DFT results

When a surface W atom (bonded to H and 10 W, and to Ge of the adsorbate; level with the adsorbate-free surface's top heavy atom; one of 3 alike) beside reacted GeH4 (split into GeH (on W) and 3 × H (on W)) on pristine tungsten (110) substrate (adsorbed at a surface density of 0.88 × 10¹⁴ per cm²) is calculated with PBEsol ΔSCF on r2SCAN+rVV10 geometries (remark: its lab check passed, but had no case like this; other products may be lower), the core-level W 4f7/2 binding energy (from the Fermi level, calibrated to one measured line) is 31.17 eV and the core-level W 4f7/2 binding-energy shift (relative to the substrate's own line) is -0.22 eV.